Simulation summary

BaHf(PO4)2 (P-3m1) by DFT-r2SCAN (remark: has imaginary modes) → largest imaginary phonon frequency -62 cm-1, upper limit of the phonon spectrum 1215 cm-1, maximum longitudinal phonon frequency at the Gamma point 1212 cm-1
ZrSb(PO4)3 (No. 161) by DFT-r2SCAN (remark: has imaginary modes) → largest imaginary phonon frequency -44 cm-1, upper limit of the phonon spectrum 1292 cm-1
Pb5(PO4)3Br (No. 176) by DFT-r2SCAN (remark: has imaginary modes) → largest imaginary phonon frequency -46 cm-1, upper limit of the phonon spectrum 1089 cm-1
Ba3MnGe2O8 (P-3m1) by r2SCAN+U (remark: has imaginary modes) → largest imaginary phonon frequency -61 cm-1, upper limit of the phonon spectrum 874 cm-1, maximum longitudinal phonon frequency at the Gamma point 870 cm-1
Cs3Sn2I2Cl5 (No. 139) by r2SCAN+rVV10 (remark: has imaginary modes) → largest imaginary phonon frequency -45 cm-1, upper limit of the phonon spectrum 243 cm-1, maximum longitudinal phonon frequency at the Gamma point 231 cm-1
Ba2Ca2Bi2S (No. 139) by r2SCAN+rVV10 (remark: has imaginary modes) → largest imaginary phonon frequency -30 cm-1, upper limit of the phonon spectrum 389 cm-1, maximum longitudinal phonon frequency at the Gamma point 389 cm-1
SrNpN3 (No. 12) by DFT-r2SCAN (remark: has imaginary modes) → largest imaginary phonon frequency -106 cm-1, upper limit of the phonon spectrum 883 cm-1, maximum longitudinal phonon frequency at the Gamma point 883 cm-1
Nd4FeOS6 (No. 186) by DFT-r2SCAN (remark: has imaginary modes) → largest imaginary phonon frequency -21 cm-1, upper limit of the phonon spectrum 443 cm-1, maximum longitudinal phonon frequency at the Gamma point 443 cm-1
CaAu2SnS4 (I222) by r2SCAN+rVV10 (remark: has imaginary modes) → largest imaginary phonon frequency -74 cm-1, upper limit of the phonon spectrum 359 cm-1, maximum longitudinal phonon frequency at the Gamma point 359 cm-1
Mo3Se2S4 (P-6m2) by r2SCAN+rVV10 (remark: has imaginary modes) → largest imaginary phonon frequency -12 cm-1, upper limit of the phonon spectrum 466 cm-1
MgC2 (P42/mnm) by DFT-r2SCAN (remark: has imaginary modes) → largest imaginary phonon frequency -118 cm-1, upper limit of the phonon spectrum 1979 cm-1
Bi16O25 (I-42m) by DFT-r2SCAN (remark: has imaginary modes) → largest imaginary phonon frequency -367 cm-1
Bi2Ge2Se5 (No. 164) by r2SCAN+rVV10 (remark: has imaginary modes) → largest imaginary phonon frequency -67 cm-1, upper limit of the phonon spectrum 190 cm-1
BiCoO3 (No. 62) by r2SCAN+U (remark: has imaginary modes) → largest imaginary phonon frequency -37 cm-1, upper limit of the phonon spectrum 605 cm-1
BaSr(O2)2 (C2/m) by DFT-r2SCAN (remark: has imaginary modes) → largest imaginary phonon frequency -124 cm-1, upper limit of the phonon spectrum 910 cm-1
LaAg2F6 (No. 12) by DFT-r2SCAN (remark: has imaginary modes) → largest imaginary phonon frequency -33 cm-1
GeS (No. 51) by r2SCAN+rVV10 (remark: has imaginary modes) → largest imaginary phonon frequency -19 cm-1
K2Na4Fe2O5 (No. 136) by r2SCAN+U (remark: has imaginary modes) → largest imaginary phonon frequency -36 cm-1, upper limit of the phonon spectrum 741 cm-1, maximum longitudinal phonon frequency at the Gamma point 738 cm-1
NH4AgMoS4 (I-4) by r2SCAN+rVV10 (remark: has imaginary modes) → largest imaginary phonon frequency -166 cm-1, upper limit of the phonon spectrum 3373 cm-1, maximum longitudinal phonon frequency at the Gamma point 3373 cm-1
Cs2Th(AsO4)2 (No. 141) by DFT-r2SCAN (remark: has imaginary modes) → largest imaginary phonon frequency -19 cm-1, upper limit of the phonon spectrum 916 cm-1
NiBO3 (No. 167) by r2SCAN+U (remark: has imaginary modes) → largest imaginary phonon frequency -270 cm-1
Ba7Ca2Mn3V2O20 (No. 166) by r2SCAN+U (remark: has imaginary modes) → largest imaginary phonon frequency -23 cm-1, upper limit of the phonon spectrum 949 cm-1, maximum longitudinal phonon frequency at the Gamma point 946 cm-1
InSb2Se (No. 12) by r2SCAN+rVV10 (remark: has imaginary modes) → largest imaginary phonon frequency -24 cm-1
SrHf(PO4)2 (No. 12) by DFT-r2SCAN (remark: has imaginary modes) → largest imaginary phonon frequency -56 cm-1, upper limit of the phonon spectrum 1211 cm-1, maximum longitudinal phonon frequency at the Gamma point 1211 cm-1
K2Cd2Ge2O7 (No. 162) by DFT-r2SCAN (remark: has imaginary modes) → largest imaginary phonon frequency -54 cm-1, upper limit of the phonon spectrum 922 cm-1, maximum longitudinal phonon frequency at the Gamma point 922 cm-1
mullite-type Bi2Ga4O9 by DFT-r2SCAN (remark: has imaginary modes) → largest imaginary phonon frequency -39 cm-1, upper limit of the phonon spectrum 877 cm-1, maximum longitudinal phonon frequency at the Gamma point 877 cm-1
Ba4Zr3TiO12 (No. 107) by DFT-r2SCAN (remark: has imaginary modes) → largest imaginary phonon frequency -66 cm-1, upper limit of the phonon spectrum 813 cm-1
vulcanite CuTe (Pmmn) by r2SCAN+rVV10 (remark: has imaginary modes) → largest imaginary phonon frequency -11 cm-1, upper limit of the phonon spectrum 210 cm-1
BaTeSe (No. 44) by r2SCAN+rVV10 (remark: has imaginary modes) → largest imaginary phonon frequency -41 cm-1, upper limit of the phonon spectrum 184 cm-1
CaAg2F12 (No. 115) by r2SCAN+rVV10 (remark: has imaginary modes) → largest imaginary phonon frequency -37 cm-1, upper limit of the phonon spectrum 681 cm-1, maximum longitudinal phonon frequency at the Gamma point 681 cm-1
NaGdTiO4 (P4/nmm) by DFT-r2SCAN (remark: has imaginary modes) → largest imaginary phonon frequency -116 cm-1, upper limit of the phonon spectrum 907 cm-1, maximum longitudinal phonon frequency at the Gamma point 902 cm-1
RbLi7Si2O8 (C2/m) by DFT-r2SCAN (remark: has imaginary modes) → largest imaginary phonon frequency -59 cm-1, upper limit of the phonon spectrum 1006 cm-1, maximum longitudinal phonon frequency at the Gamma point 1006 cm-1